{"compound": "A-La2O3", "system": "Si-Al pair (Si_La–Al_La), C1-symmetric defect with net charge -1", "method": "RPBE at r²SCAN's lattice", "remark": "the structure may be metastable in r2SCAN", "interatomic distance d_Si–O from the defect Si, averaged over 2 adjacent O atoms [angstrom]": 1.732, "interatomic distance d_Al–O from the defect Al, averaged over 4 adjacent O atoms [angstrom]": 1.808}
{"compound": "HfZrO4", "space_group": "Pc", "system": "N on O's site next to Si on Hf's site, polar orthorhombic phase, Hf and Zr in alternate (001) planes, charge -1, at a 4-fold site of O, C1 symmetry", "method": "RPBE at r²SCAN's lattice", "interatomic distance d_Si–O from the defect Si, averaged over 2 adjacent O atoms [angstrom]": 1.651, "bond length r(N–Si) in the defect centre [angstrom]": 1.682}
{"compound": "cubic Y2O3", "space_group": "Ia-3, no. 206", "system": "Si-Hf pair (Si_Y–Hf_Y), C1-symmetric defect with net charge -2", "method": "RPBE at r²SCAN's lattice", "interatomic distance d_Si–O from the defect Si, averaged over 2 adjacent O atoms [angstrom]": 1.801}
{"compound": "o-HfO2", "space_group": "Pca21, no. 29", "system": "vacancy-Si pair (V_O–Si_Hf), q = 0, 3-coordinate O site, point group C1", "method": "RPBE at r²SCAN's lattice", "interatomic distance d_Si–O from the defect Si, averaged over 2 adjacent O atoms [angstrom]": 1.781}